Calculated properties

HSE06 hybrid DFT gives the Pt$_{2}$PdSn$_{6}$(10$\bar{1}$0) surface (P$\bar{3}$m1) (11.8 Å thick layer) an E$_{vac}$ − E$_{F}$ of 4.5 eV.
r2SCAN meta-GGA gives the LaIn$_{3}$Bi$_{2}$(001) surface (C2/c) (13.8 Å thick layer) a surface energy of 0.3 J/m^2.
SOGGA predicts that Pt$_{4}$Pd$_{3}$Ni (C2/m) has an electronic density of states near the Fermi level (within about 0.4 eV) of 1.571 states/eV per atom, an electron spin polarization in an energy window around E$_{F}$ of -17.79 % and a largest single-site spin moment (m$_{max}$) of 0.793 μ_B.
GGA-PBEsol gives a substitutional W impurity at the Si site in pentaniobium trisilicide (P6$_{3}$/mcm) (W doping level: 16.7%) an electronic density of states near the Fermi level (within about 0.4 eV) of 0.785 states/eV per atom.
GGA-PBEsol predicts that a substitutional Pb impurity at the Ge site in Hf$_{3}$Ta$_{2}$Ge$_{3}$ (P6$_{3}$/mcm) (1 in every 12 substituted) (remark: doubtful: two programs disagree under PBEsol) has a substitutional energy of 2.4 eV.
r2SCAN meta-GGA gives Ni$_{3}$AlAg$_{2}$Cu$_{9}$ (Cm) a heat of formation of 0.1 eV/atom.
MACE-MPA-0 (machine-learned potential) gives a neutral Mo-site vacancy (next to 2 S and 4 Te) in WMo$_{3}$S$_{4}$Te$_{4}$ (Pmm2) (relative to the pure elements, supercell of 24 atoms) (remark: doubtful: it includes the strain energy of another functional's geometry) an E$_{form}$ of 2.8 eV.
SOGGA gives a neutral Ag vacancy (site 3 of 3) in Ag6Cu (R-3m) (28-atom cell) an electronic density of states near the Fermi level (within about 0.4 eV) of 0.276 states/eV per atom.
HSE06 hybrid DFT gives a substitutional Sc impurity at the Nb site (next to 3 In, 12 Mn and 1 Nb) in Nb$_{3}$Mn$_{7}$FeIn (P3m1) (1 in every 9 substituted) (remark: doubtful: the cells may differ in a second way, such as a distortion that only some of them made, so their differences needn't come from the stated change) a substitutional energy of -0.2 eV.
r2SCAN meta-GGA gives the HgGa$_{4}$P$_{4}$Se(11$\bar{2}$0) surface (R3m) (7.8 Å thick layer) an EA of 4.0 eV.
r2SCAN+SOC gives a neutral Au vacancy in Au2Cu3Zn3 (Pmmm) (32-atom cell, from the pure elements) (remark: doubtful: it includes the strain energy of another functional's geometry) an E$_{form}$ of 1.2 eV.
GGA-PBEsol gives tetrapalladium sulfide (P$\bar{4}$2$_{1}$c) a volume per atom of 14 A^3/atom.